Simulation summary

2H-BaNiO3 (space group P63/mmc) by r²SCAN → bulk modulus 99 GPa
F4Li2Mn (space group P4122) by r2SCAN+U, with HSE06's ε∞ → highest phonon frequency at Γ with the non-analytical term correction 588 cm-1, polar coupling factor 1/ε(∞) − 1/ε(0) 0.340
TiSi2N4 (space group P-3m1) by HSE → formation energy per atom -1.2 eV/atom
Be2N4Ta3 (space group P63/mmc) by r²SCAN → calculated band gap Eg 0.0 eV
BiRuTa (space group F-43m) by r2SCAN+rVV10 → magnetization M 0.0 μB per atom
Li2ZrBi2 (space group P-3m1) by r²SCAN → mass per unit volume 7.05 g cm⁻³, ΔE vs. competing phases 32 meV per atom, cohesive energy 3.18 eV/atom, D(EF) 0.19 per eV per atom
Ru3ScTi2(101) slab (space group P4/mmm) by r²SCAN → vacuum work function 3.7 eV
BCo9Fe3Si3 (space group I4mm) by r²SCAN → bulk modulus 242 GPa